Calculated properties

Crystal & System & Theory & Remark & Result \\
\hline
InP & ruthenium atom occupying an indium lattice site (Ru_In), +1 charge state, excluding phonon scattering by free carriers & HSE06 (partly with r²SCAN force constants) + T-matrix and Boltzmann transport & the same calculation in r2SCAN missed its lab check on dopants that give free carriers; the defect's scattering is probably a little low; from a small supercell, whose images affect the defect strongly & defect concentration for a 10% reduction in lattice thermal conductivity at 300 K 8.5e+18 cm⁻³; defect concentration for a 50% reduction in lattice thermal conductivity at 300 K 1.3e+20 cm⁻³ \\
cadmium–cesium neutral-atom pair in isolation & head-on impact, CM-frame energies, lowest electronic state obtained & scalar-relativistic CCSD(T) & not checked against measurements & classical turning point at 1000 eV 0.737 Å; classical turning point at 3000 eV 0.530 Å \\
magnesium–antimony neutral-atom pair in isolation & lowest state found, referenced to the free atoms & scalar-relativistic Hartree-Fock & not checked against measurements & interatomic potential at 1.2 Å 48.51 eV; interatomic potential at 1.3 Å 34.09 eV; interatomic potential at 1.4 Å 24.59 eV; interatomic potential at 1.5 Å 18.09 eV; interatomic potential at 1.6 Å 13.32 eV; interatomic potential at 1.8 Å 7.054 eV \\
non-crystalline Al2O3 layer over a non-crystalline InGaZnO4 underlayer & Al atom (bonded to 3 O at 1.72 to 1.77 Å and 1 N at 1.87 Å; bonded to the added N; 0.5 Å into the amorphous Al2O3 from the interface) at an O vacancy with added NH (charge +2; 1.4 Å into the amorphous InGaZnO4 from the interface) in a stack & r²SCAN ΔSCF on HSE06 geometries & atoms' shifts narrowly missed their lab check; one small model of the interface; includes a wider rearrangement of the stack; the passivant doesn't stay bonded at the defect; the frozen core made Al's shifts 12% off in test molecules & Al 2p core-level shift relative to the same atom in the defect-free structure 0.57 eV \\